{"compound": "diamond (C)", "system": "substitutional Ti atom, charge +1, spin 1/2, about C1 symmetry, nucleus: C with 3 C at 1.46 to 1.53 Å and 1 Ti at 1.81 Å, 1.81 Å from the atom with the most spin, the higher in isotropic coupling's size of 2 such", "method": "r²SCAN on HSE06 geometries", "remark": "in a test radical the isotropic part was over 25% off the all-electron value", "¹³C isotropic hyperfine parameter a_iso [MHz]": 18.6, "anisotropic ¹³C HFC A_aniso (A∥ = A_iso + 2A_aniso) [MHz]": 16.3}
{"compound": "4H-SiC", "space_group": "P63mc", "system": "interstitial Ir, 4H polytype, charge 0, spin 1/2, about C1 symmetry, nucleus: C with 4 Si at 1.82 to 1.90 Å, 2.84 Å from the atom with the most spin", "method": "r²SCAN on HSE06 geometries", "remark": "in a test radical the isotropic part was over 25% off the all-electron value", "¹³C isotropic hyperfine parameter a_iso [MHz]": 20.4, "anisotropic ¹³C HFC A_aniso (A∥ = A_iso + 2A_aniso) [MHz]": 3.24}